DFT results

lone Ti adatom on a suspended h-BN sheet, one layer thick, with a tetravacancy of one N and its three neighbours, its 6 edge atoms each saturated with one H
functional: RPBE on r2SCAN+rVV10 geometries
remark: not checked against measurements
out-of-plane migration barrier through the layer from the landing site: 1.06 eV

single Sb atom on freestanding InSe monolayer with one Se vacancy in the top Se layer
functional: rev-vdW-DF2 on r2SCAN+rVV10 geometries
remark: not checked against measurements; may not be converged
activation energy for passing through the sheet from above, starting from the landing site: 2.64 eV
penetration barrier from below, relative to the landing site: 0.63 eV

pristine monolayer hexagonal BN (h-BN), free-standing, with a single potassium atom on it
functional: HSE06+rVV10 on r2SCAN+rVV10 geometries
remark: not checked against measurements
out-of-plane migration barrier through the layer from the landing site: 11.56 eV

one Pt atom on free-standing monolayer 1H-MoS2 with a vacancy of one Mo and all its six S neighbours
functional: r2SCAN+rVV10
remark: not checked against measurements; the empty opening is metastable; the atom falls into the opening, which then holds it; leaving the opening costs more
out-of-plane migration barrier through the layer from the landing site: 0.00 eV

one Zn atom on defect-free freestanding single-layer GaS
functional: r2SCAN+rVV10
remark: not checked against measurements
out-of-plane migration barrier through the layer from the landing site: 1.80 eV

one Zr atom on free-standing pristine monolayer 1T-ZrS2
functional: r2SCAN+rVV10
remark: not checked against measurements
out-of-plane migration barrier through the layer from the landing site: 2.58 eV

one In atom on free-standing monolayer 1H-WSe2 with a vacancy of one W and all its six Se neighbours
functional: r2SCAN+rVV10
remark: not checked against measurements; the empty opening is metastable; the atom falls into the opening, which then holds it; leaving the opening costs more
out-of-plane migration barrier through the layer from the landing site: 0.00 eV

Sn adatom on free-standing 1L 1H-MoSe2 with one V_Mo point defect
functional: r2SCAN+rVV10
remark: not checked against measurements; a trap on the path costs more to leave; leaving the opening costs more
out-of-plane migration barrier through the layer from the landing site: 0.52 eV

one vanadium atom on free-standing graphene with a six-atom hole (one ring) whose 6 rim atoms each carry one hydrogen atom
functional: r2SCAN+rVV10
remark: not checked against measurements
out-of-plane migration barrier through the layer from the landing site: 1.21 eV

Bi adatom on a free-standing 1T-HfSe2 monolayer with a nearest-neighbour Se divacancy across the layer, one vacancy in the top and one in the bottom face
functional: HSE06+rVV10 on r2SCAN+rVV10 geometries
remark: not checked against measurements; may not be converged; the empty opening is metastable; leaving the opening costs more
out-of-plane migration barrier through the layer from the landing site: 1.75 eV

isolated Ru atom on defective free-standing ML 1H-MoSe2 (one V_Se, upper Se sublayer)
functional: RPBE on r2SCAN+rVV10 geometries
remark: not checked against measurements; from below, a trap on the path costs more to leave; assumes that the spin changes freely
activation energy for passing through the sheet from above, starting from the landing site: 2.74 eV
penetration barrier from below, relative to the landing site: 0.65 eV

single Sc atom on freestanding 1H-phase WS2 monolayer with both S atoms removed from each of two neighbouring columns
functional: RPBE on r2SCAN+rVV10 geometries
remark: not checked against measurements
out-of-plane migration barrier through the layer from the landing site: 3.45 eV

one S atom on free-standing graphene with a divacancy
functional: r2SCAN+rVV10
remark: r2SCAN+rVV10 missed the one such barrier measured; the atom falls into the opening, which then holds it; a hop in from further out wasn't calculated
sheet-crossing barrier Eb referenced to the landing site: 0.00 eV

isolated Al atom on defective free-standing ML 1H-MoSe2 (one V_Se, upper Se sublayer)
functional: RPBE on r2SCAN+rVV10 geometries
remark: not checked against measurements; assumes that the spin changes freely
activation energy for passing through the sheet from above, starting from the landing site: 2.89 eV
penetration barrier from below, relative to the landing site: 2.09 eV

one K atom on a free-standing trigonal-prismatic (1H) WS2 monolayer missing two adjacent S atoms from its upper face
functional: HSE06+rVV10 on r2SCAN+rVV10 geometries
remark: not checked against measurements
activation energy for passing through the sheet from above, starting from the landing site: 9.57 eV
penetration barrier from below, relative to the landing site: 9.80 eV

one silver atom on an unsupported 1H-TaS2 monolayer with a pair of sulfur vacancies stacked directly above one another in the two faces
functional: r2SCAN+rVV10 on rev-vdW-DF2 geometries
remark: not checked against measurements; assumes that the spin changes freely; noisy, as this method makes the sheet falsely magnetic
out-of-plane migration barrier through the layer from the landing site: 1.75 eV

one rhenium atom on free-standing graphene with a six-atom hole (one ring) whose 6 rim atoms each carry one hydrogen atom
functional: RPBE on r2SCAN+rVV10 geometries
remark: not checked against measurements; a trap on the path costs more to leave; assumes that the spin changes freely
out-of-plane migration barrier through the layer from the landing site: 0.61 eV

one Mg atom on a free-standing 1H-WSe2 sheet with a WSe3 vacancy complex cut from the top side, three Se neighbours of the missing W being absent
functional: r2SCAN+rVV10
remark: not checked against measurements; leaving the opening costs more
activation energy for passing through the sheet from above, starting from the landing site: 0.38 eV
penetration barrier from below, relative to the landing site: 0.06 eV

one chromium atom on an unsupported 1H-WSe2 monolayer with a pair of selenium vacancies stacked directly above one another in the two faces
functional: RPBE on r2SCAN+rVV10 geometries
remark: not checked against measurements; the top is a crossing of two electronic states; assumes that the spin changes freely
out-of-plane migration barrier through the layer from the landing site: 2.06 eV

one Au atom on free-standing monolayer 1T-HfSe2 with two Se vacancies, one in each face and as close as they can be
functional: rev-vdW-DF2 on r2SCAN+rVV10 geometries
remark: not checked against measurements; the empty opening is metastable; leaving the opening costs more
out-of-plane migration barrier through the layer from the landing site: 0.89 eV

single Zn atom on freestanding pristine monolayer 1H-MoS2
functional: r2SCAN+rVV10
remark: not checked against measurements
out-of-plane migration barrier through the layer from the landing site: 5.18 eV

isolated Zn atom on a suspended pristine 1T-ZrS2 monolayer
functional: r2SCAN+rVV10
remark: not checked against measurements
out-of-plane migration barrier through the layer from the landing site: 2.75 eV

isolated W atom on a suspended pristine 1T-PtSe2 monolayer
functional: r2SCAN+rVV10
remark: not checked against measurements
out-of-plane migration barrier through the layer from the landing site: 0.92 eV
out-of-plane migration barrier through the layer, starting at the deepest site: 1.06 eV

isolated Re atom on defective free-standing ML 1H-MoS2 (one V_S, upper S sublayer)
functional: rev-vdW-DF2 on r2SCAN+rVV10 geometries
remark: not checked against measurements; from below, a trap on the path costs more to leave; assumes that the spin changes freely
activation energy for passing through the sheet from above, starting from the landing site: 3.14 eV
penetration barrier from below, relative to the landing site: 0.72 eV